Calculated properties

YCoIn5 in P4/mmm; r2SCAN; r2SCAN resistivity of a square wire of width 8 nm at 300 K 27.0 micro-ohm cm
ScH in P4/nmm; r2SCAN; r2SCAN resistivity of a square wire of width 8 nm at 300 K 43.1 micro-ohm cm
thiospinel CuIr2S4 in Fd-3m; r2SCAN; r2SCAN resistivity of a square wire of width 8 nm at 300 K 170.1 micro-ohm cm
Sr2PtCuAs2 in P-6m2; r2SCAN; r2SCAN resistivity of a square wire of width 8 nm at 300 K 39.2 micro-ohm cm